## 1T-TiS2, (0001) biaxial strain, ε∥ = +1.5%
rSCAN results
density of electronic states g(E) within roughly 0.4 eV on either side of the Fermi level: 0.140 states/eV per atom

## TaWMoN3 (space group R3, #146), neutral molybdenum vacancy, supercell size: 24 atoms
GGA-PBEsol results
density of electronic states g(E) within roughly 0.4 eV on either side of the Fermi level: 0.269 states/eV per atom

## Si3C (space group P-4m2), Al substituting for Si (next to 4 Si), 16.7% Al
GFN1-xTB (tight binding) results
remark: doubtful: it relaxed to a cell whose proportions differ from the given one's by over 8%
density of electronic states g(E) within roughly 0.4 eV on either side of the Fermi level: 0.310 states/eV per atom

## L12 Mg3Sn
GGA-PBEsol results
remark: doubtful
density of electronic states g(E) within roughly 0.4 eV on either side of the Fermi level: 0.433 states/eV per atom

## bcc Fe, neutral monovacancy, supercell size: 32 atoms
r²SCAN results
density of electronic states g(E) within roughly 0.4 eV on either side of the Fermi level: 0.753 states/eV per atom
spin polarization near the Fermi level: -63.15 %
total spin magnetic moment of the cell: 82.91 μB
largest local spin magnetic moment μ_spin: 2.884 μB

## WMo5 (space group P4/mmm)
GGA-PBEsol results
density of electronic states g(E) within roughly 0.4 eV on either side of the Fermi level: 0.600 states/eV per atom

## MoNiCuAl (space group Pmmm, #47), gallium incorporated on the aluminum sublattice, Ga doping level: 25%
GGA-PBE results
density of electronic states g(E) within roughly 0.4 eV on either side of the Fermi level: 0.961 states/eV per atom

## NbPb2 (space group P6222)
GGA-PBE results
density of electronic states g(E) within roughly 0.4 eV on either side of the Fermi level: 0.615 states/eV per atom

## TaMo3S8 (space group P-6m2, #187), nitrogen incorporated on the sulfur sublattice (site 1 of 4), N doping level: 3.12%
GFN1-xTB (tight binding) results
remark: doubtful: it relaxed to a cell whose proportions differ from the given one's by over 8%
density of electronic states g(E) within roughly 0.4 eV on either side of the Fermi level: 0.173 states/eV per atom

## IrS2 (space group Pa-3), Sb substituting for Ir, 25% Sb
TPSS results
density of electronic states g(E) within roughly 0.4 eV on either side of the Fermi level: 0.511 states/eV per atom

## Hf4CN2 (space group I-4m2, #119), neutral hafnium vacancy (5-fold site), supercell size: 35 atoms
r2SCAN+rVV10 results
density of electronic states g(E) within roughly 0.4 eV on either side of the Fermi level: 0.424 states/eV per atom

## CuTi2S4 (space group I41/amd), Ga substituting for Cu, 1 in 4
GGA-PBE results
density of electronic states g(E) within roughly 0.4 eV on either side of the Fermi level: 0.544 states/eV per atom

## NiAgCu2 (space group P2_1/m, #11), lithium incorporated on the copper sublattice (next to 9 Cu and 3 Ni), Li doping level: 25%
r²SCAN results
density of electronic states g(E) within roughly 0.4 eV on either side of the Fermi level: 0.554 states/eV per atom

## Pd3B (space group Pnma, #62)
BLYP results
density of electronic states g(E) within roughly 0.4 eV on either side of the Fermi level: 0.372 states/eV per atom

## IrPtCo2Ni4Si8 (space group Cm, #8)
GGA-PBEsol results
density of electronic states g(E) within roughly 0.4 eV on either side of the Fermi level: 0.308 states/eV per atom
mixing enthalpy with respect to Pm IrCoNi2Si4 and Pm PtCoNi2Si4: -0.201 meV atom⁻¹

## L12 AgAu3 (space group Pm-3m, #221)
GGA-PBE results
density of electronic states g(E) within roughly 0.4 eV on either side of the Fermi level: 0.285 states/eV per atom
modulus of rigidity (Hill average): 23.42 GPa
Hill-averaged Young's modulus: 66.19 GPa
ΔE_mix vs. Fm-3m Ag and Fm-3m Au: -46.38 meV atom⁻¹